Formula; Space group; System; Method; Remark; Result; experiment
CuSr2Cl4I2; I4/mmm; at 4.5 GPa; rVV10; -; average DOS within approximately ±0.2 eV of the Fermi level 0.253 states/eV per atom; -
NbSe2; -; 2D slab, -2.4% equibiaxial in-plane strain; GFN1-xTB (tight binding); -; "average DOS within approximately ±0.2 eV of the Fermi level 1.672 states/eV per atom; strain energy 5.007 meV atom⁻¹; mean in-plane stress (σxx + σyy)/2 (negative in compression) -0.753 N/m"; -
AgAuNi4Sn4; Pm; +2.4% uniaxial strain along [010]; LDA; -; "average DOS within approximately ±0.2 eV of the Fermi level 0.366 states/eV per atom; strain energy 3.515 meV atom⁻¹; uniaxial stress (tension positive) 2.881 GPa"; -
In2Li3; P-3m1; -; vdW-DF-cx; doubtful; average DOS within approximately ±0.2 eV of the Fermi level 0.313 states/eV per atom; -
VTiGe2Si2; F222; +1.6% uniaxial strain parallel to [100]; LDA; -; average DOS within approximately ±0.2 eV of the Fermi level 0.380 states/eV per atom; -
bcc Fe; -; -; PBE; -; "average DOS within approximately ±0.2 eV of the Fermi level 0.968 states/eV per atom; Fermi velocity averaged over the Fermi surface 3.954 10⁵ m/s; degree of spin polarisation around EF 45.99 %; maximum site-projected spin moment 2.191 Bohr magnetons"; ordered moment 2.18 μB (for Fe, spin moment, 3d plus 4s, neutron diffraction)
FeSe; P4/nmm; -; LDA; doubtful; "average DOS within approximately ±0.2 eV of the Fermi level 0.695 states/eV per atom; Fermi velocity averaged over the Fermi surface 2.682 10⁵ m/s"; -
CSi3; P3m1; -; PBE; -; average DOS within approximately ±0.2 eV of the Fermi level 0.161 states/eV per atom; -